{"compound": "LaZn5", "space_group": "P6/mmm", "system": "r2SCAN structure", "method": "HSE06 + Boltzmann transport with a constant mean free path", "remark": "the same calculation in r2SCAN missed its lab check", "apparent carrier density from the size of the mean Hall coefficient at 295 K [×10²² cm⁻³]": 2.00, "Hall mobility at 295 K per nm of mean free path [cm²/(V s)]": 1.76}
{"compound": "Sr-Ag compound SrAg₅", "space_group": "No. 191", "system": "r2SCAN structure", "method": "PBEsol + Boltzmann transport with a constant mean free path", "remark": "the same calculation in r2SCAN missed its lab check", "apparent carrier density from the size of the mean Hall coefficient at 295 K [×10²² cm⁻³]": 3.89, "Hall mobility at 295 K per nm of mean free path [cm²/(V s)]": 1.35}
{"compound": "scandium palladium silicide Sc₅Pd₄Si₆", "space_group": "No. 71", "system": "r2SCAN structure, axes a < b < c", "method": "PBEsol + Boltzmann transport with a constant mean free path", "remark": "the same calculation in r2SCAN missed its lab check; so anisotropic that a polycrystal's value can lie far from the mean", "apparent carrier density from the size of the mean Hall coefficient at 295 K [×10²² cm⁻³]": 1.72, "Hall mobility at 295 K per nm of mean free path [cm²/(V s)]": 1.01}
{"compound": "calcium thallium nitride Ca₇Tl₃N₂", "space_group": "No. 65", "system": "r2SCAN structure, axes c < a < b", "method": "r2SCAN + spin-orbit coupling + Boltzmann transport with a constant mean free path", "remark": "the same calculation in r2SCAN missed its lab check; may not be converged; so anisotropic that a polycrystal's value can lie far from the mean", "apparent carrier density from the size of the mean Hall coefficient at 295 K [×10²² cm⁻³]": 1.07, "Hall mobility at 295 K per nm of mean free path [cm²/(V s)]": 2.13}
{"compound": "Nb-Zn compound Nb₆Zn₇", "space_group": "No. 166", "system": "r2SCAN structure", "method": "LAK + Boltzmann transport with a constant mean free path", "remark": "the same calculation in r2SCAN missed its lab check", "apparent carrier density from the size of the mean Hall coefficient at 295 K [×10²² cm⁻³]": 1.33, "Hall mobility at 295 K per nm of mean free path [cm²/(V s)]": 1.46}
{"compound": "TiPdGe", "space_group": "Pnma", "system": "r2SCAN structure, axes b < a < c", "method": "PBEsol + Boltzmann transport with a constant mean free path", "remark": "the same calculation in r2SCAN missed its lab check", "apparent carrier density from the size of the mean Hall coefficient at 295 K [×10²² cm⁻³]": 0.180, "Hall mobility at 295 K per nm of mean free path [cm²/(V s)]": 2.76}
{"compound": "CrB-type HfAl", "system": "r2SCAN structure, axes a < c < b", "method": "r2SCAN + spin-orbit coupling + Boltzmann transport with a constant mean free path", "remark": "the same calculation in r2SCAN missed its lab check; so anisotropic that a polycrystal's value can lie far from the mean", "apparent carrier density from the size of the mean Hall coefficient at 295 K [×10²² cm⁻³]": 1.16, "Hall mobility at 295 K per nm of mean free path [cm²/(V s)]": 4.25}
{"compound": "platinum boride Pt₂B", "space_group": "No. 194", "system": "r2SCAN structure", "method": "HSE06 + Boltzmann transport with a constant mean free path", "remark": "the same calculation in r2SCAN missed its lab check; the lattice has imaginary phonons at 295 K in one or more functionals", "apparent carrier density from the size of the mean Hall coefficient at 295 K [×10²² cm⁻³]": 5.51, "Hall mobility at 295 K per nm of mean free path [cm²/(V s)]": 1.28}
{"compound": "lanthanum rhodium silicide La₂Rh₃Si₅", "space_group": "No. 72", "system": "r2SCAN structure, axes c < a < b", "method": "LAK + Boltzmann transport with a constant mean free path", "remark": "the same calculation in r2SCAN missed its lab check", "apparent carrier density from the size of the mean Hall coefficient at 295 K [×10²² cm⁻³]": 1.40, "Hall mobility at 295 K per nm of mean free path [cm²/(V s)]": 1.75}
{"compound": "Os2B3", "space_group": "P63/mmc", "system": "r2SCAN structure", "method": "r2SCAN + spin-orbit coupling + Boltzmann transport with a constant mean free path", "remark": "the same calculation in r2SCAN missed its lab check", "apparent carrier density from the size of the mean Hall coefficient at 295 K [×10²² cm⁻³]": 1.80, "Hall mobility at 295 K per nm of mean free path [cm²/(V s)]": 2.15}
{"compound": "Mg-Ag-Zn compound MgAg₂Zn", "space_group": "No. 225", "system": "r2SCAN structure", "method": "LAK + Boltzmann transport with a constant mean free path", "remark": "the same calculation in r2SCAN missed its lab check", "apparent carrier density from the size of the mean Hall coefficient at 295 K [×10²² cm⁻³]": 10.9, "Hall mobility at 295 K per nm of mean free path [cm²/(V s)]": 0.654}
{"compound": "CaBe2Ge2-type LaPt₂Ge₂", "system": "r2SCAN structure", "method": "HSE06 + Boltzmann transport with a constant mean free path", "remark": "the same calculation in r2SCAN missed its lab check; so anisotropic that a polycrystal's value can lie far from the mean", "apparent carrier density from the size of the mean Hall coefficient at 295 K [×10²² cm⁻³]": 4.59, "Hall mobility at 295 K per nm of mean free path [cm²/(V s)]": 0.923}
{"compound": "Ba-Mg compound BaMg₂", "space_group": "No. 194", "system": "r2SCAN structure", "method": "HSE06 + Boltzmann transport with a constant mean free path", "remark": "the same calculation in r2SCAN missed its lab check; so anisotropic that a polycrystal's value can lie far from the mean", "apparent carrier density from the size of the mean Hall coefficient at 295 K [×10²² cm⁻³]": 0.912, "Hall mobility at 295 K per nm of mean free path [cm²/(V s)]": 2.91}
{"compound": "MoPt", "space_group": "Pmma", "system": "r2SCAN structure, axes b < a < c", "method": "HSE06 + Boltzmann transport with a constant mean free path", "remark": "the same calculation in r2SCAN missed its lab check; so anisotropic that a polycrystal's value can lie far from the mean", "apparent carrier density from the size of the mean Hall coefficient at 295 K [×10²² cm⁻³]": 2.63, "Hall mobility at 295 K per nm of mean free path [cm²/(V s)]": 2.14}
{"compound": "Mg3Ir", "space_group": "P63/mmc", "system": "r2SCAN structure", "method": "PBEsol + Boltzmann transport with a constant mean free path", "remark": "the same calculation in r2SCAN missed its lab check", "apparent carrier density from the size of the mean Hall coefficient at 295 K [×10²² cm⁻³]": 6.65, "Hall mobility at 295 K per nm of mean free path [cm²/(V s)]": 0.614}
{"compound": "potassium phosphide K₄P₃", "space_group": "No. 63", "system": "r2SCAN structure, axes a < b < c", "method": "HSE06 + Boltzmann transport with a constant mean free path", "remark": "the same calculation in r2SCAN missed its lab check; without dispersion, so weakly bound layers or chains may lie too far apart; so anisotropic that a polycrystal's value can lie far from the mean; numerically unsure, as it hardly conducts in one direction", "apparent carrier density from the size of the mean Hall coefficient at 295 K [×10²² cm⁻³]": 0.145}
{"compound": "La2PBr2", "space_group": "P-3m1", "system": "r2SCAN structure", "method": "HSE06 + Boltzmann transport with a constant mean free path", "remark": "the same calculation in r2SCAN missed its lab check; without dispersion, so weakly bound layers or chains may lie too far apart; so anisotropic that a polycrystal's value can lie far from the mean; numerically unsure, as it hardly conducts in one direction", "apparent carrier density from the size of the mean Hall coefficient at 295 K [×10²² cm⁻³]": 1.04}
{"compound": "YTe2", "space_group": "P4/nmm", "system": "r2SCAN structure", "method": "LAK + Boltzmann transport with a constant mean free path", "remark": "the same calculation in r2SCAN missed its lab check; without dispersion, so weakly bound layers or chains may lie too far apart; may not be converged; so anisotropic that a polycrystal's value can lie far from the mean; numerically unsure, as it hardly conducts in one direction", "apparent carrier density from the size of the mean Hall coefficient at 295 K [×10²² cm⁻³]": 0.591}
{"compound": "LuNiAl", "space_group": "P-62m", "system": "r2SCAN structure", "method": "r2SCAN + Boltzmann transport with a constant mean free path", "remark": "this method missed its lab check; the bands' parts of the mean Hall coefficient nearly cancel, so unequal scattering could change even its sign; so anisotropic that a polycrystal's value can lie far from the mean", "apparent carrier density from the size of the mean Hall coefficient at 295 K [×10²² cm⁻³]": 10.7, "Hall mobility at 295 K per nm of mean free path [cm²/(V s)]": 0.494}
{"compound": "iridium antimonide IrSb", "space_group": "No. 194", "system": "r2SCAN structure", "method": "r2SCAN + spin-orbit coupling + Boltzmann transport with a constant mean free path", "remark": "the same calculation in r2SCAN missed its lab check; the lattice has imaginary phonons at 295 K in one or more functionals", "apparent carrier density from the size of the mean Hall coefficient at 295 K [×10²² cm⁻³]": 37.1, "Hall mobility at 295 K per nm of mean free path [cm²/(V s)]": 0.165}
{"compound": "hexagonal HfRuP", "system": "r2SCAN structure", "method": "r2SCAN + Boltzmann transport with a constant mean free path", "remark": "this method missed its lab check; so anisotropic that a polycrystal's value can lie far from the mean", "apparent carrier density from the size of the mean Hall coefficient at 295 K [×10²² cm⁻³]": 0.823, "Hall mobility at 295 K per nm of mean free path [cm²/(V s)]": 4.75}
{"compound": "MgZn2-type Na₂Ba", "system": "r2SCAN structure", "method": "r2SCAN + spin-orbit coupling + Boltzmann transport with a constant mean free path", "remark": "the same calculation in r2SCAN missed its lab check; a lower, magnetic state may exist", "apparent carrier density from the size of the mean Hall coefficient at 295 K [×10²² cm⁻³]": 0.549, "Hall mobility at 295 K per nm of mean free path [cm²/(V s)]": 2.95}
{"compound": "hafnium cobalt germanide HfCo₆Ge₆", "space_group": "No. 191", "system": "r2SCAN structure", "method": "HSE06 + Boltzmann transport with a constant mean free path", "remark": "the same calculation in r2SCAN missed its lab check; so anisotropic that a polycrystal's value can lie far from the mean", "apparent carrier density from the size of the mean Hall coefficient at 295 K [×10²² cm⁻³]": 3.47, "Hall mobility at 295 K per nm of mean free path [cm²/(V s)]": 1.09}
{"compound": "yttrium tungsten carbide YWC₂", "space_group": "No. 62", "system": "r2SCAN structure, axes b < a < c", "method": "LAK + Boltzmann transport with a constant mean free path", "remark": "the same calculation in r2SCAN missed its lab check; the mean Hall coefficient's sign depends on the scattering that is assumed; so anisotropic that a polycrystal's value can lie far from the mean", "apparent carrier density from the size of the mean Hall coefficient at 295 K [×10²² cm⁻³]": 2.63, "Hall mobility at 295 K per nm of mean free path [cm²/(V s)]": 1.08}
{"compound": "yttrium germanide Y₃Ge₄", "space_group": "No. 63", "system": "r2SCAN structure, axes a < b < c", "method": "PBEsol + Boltzmann transport with a constant mean free path", "remark": "the same calculation in r2SCAN missed its lab check", "apparent carrier density from the size of the mean Hall coefficient at 295 K [×10²² cm⁻³]": 1.00, "Hall mobility at 295 K per nm of mean free path [cm²/(V s)]": 2.21}
{"compound": "Hf-Pt-Al compound HfPtAl", "space_group": "No. 189", "system": "r2SCAN structure", "method": "LAK + Boltzmann transport with a constant mean free path", "remark": "the same calculation in r2SCAN missed its lab check; so anisotropic that a polycrystal's value can lie far from the mean", "apparent carrier density from the size of the mean Hall coefficient at 295 K [×10²² cm⁻³]": 1.28, "Hall mobility at 295 K per nm of mean free path [cm²/(V s)]": 3.08}
{"compound": "Y-Ni-In compound Y₂Ni₂In", "space_group": "No. 127", "system": "r2SCAN structure", "method": "PBEsol + Boltzmann transport with a constant mean free path", "remark": "the same calculation in r2SCAN missed its lab check", "apparent carrier density from the size of the mean Hall coefficient at 295 K [×10²² cm⁻³]": 10.0, "Hall mobility at 295 K per nm of mean free path [cm²/(V s)]": 0.415}
{"compound": "La3HfBi5", "space_group": "P63/mcm", "system": "r2SCAN structure", "method": "r2SCAN + spin-orbit coupling + Boltzmann transport with a constant mean free path", "remark": "the same calculation in r2SCAN missed its lab check; without dispersion, so weakly bound layers or chains may lie too far apart; so anisotropic that a polycrystal's value can lie far from the mean", "apparent carrier density from the size of the mean Hall coefficient at 295 K [×10²² cm⁻³]": 0.502}
{"compound": "Ca-Au-In compound CaAuIn₂", "space_group": "No. 63", "system": "r2SCAN structure, axes a < c < b", "method": "PBEsol + Boltzmann transport with a constant mean free path", "remark": "the same calculation in r2SCAN missed its lab check", "apparent carrier density from the size of the mean Hall coefficient at 295 K [×10²² cm⁻³]": 4.70, "Hall mobility at 295 K per nm of mean free path [cm²/(V s)]": 0.678}
{"compound": "magnesium iridium aluminum boride Mg₂Ir₅AlB₂", "space_group": "No. 127", "system": "r2SCAN structure", "method": "r2SCAN + Boltzmann transport with a constant mean free path", "remark": "this method missed its lab check; so anisotropic that a polycrystal's value can lie far from the mean", "apparent carrier density from the size of the mean Hall coefficient at 295 K [×10²² cm⁻³]": 3.58, "Hall mobility at 295 K per nm of mean free path [cm²/(V s)]": 1.15}
{"compound": "sodium thallide", "space_group": "No. 63", "system": "r2SCAN structure, axes c < b < a", "method": "PBEsol + Boltzmann transport with a constant mean free path", "remark": "the same calculation in r2SCAN missed its lab check; so anisotropic that a polycrystal's value can lie far from the mean", "apparent carrier density from the size of the mean Hall coefficient at 295 K [×10²² cm⁻³]": 5.20, "Hall mobility at 295 K per nm of mean free path [cm²/(V s)]": 0.733}
{"compound": "lanthanum osmium antimonide LaOs₄Sb₁₂", "space_group": "No. 204", "system": "r2SCAN structure", "method": "r2SCAN + spin-orbit coupling + Boltzmann transport with a constant mean free path", "remark": "the same calculation in r2SCAN missed its lab check", "apparent carrier density from the size of the mean Hall coefficient at 295 K [×10²² cm⁻³]": 0.290, "Hall mobility at 295 K per nm of mean free path [cm²/(V s)]": 4.86}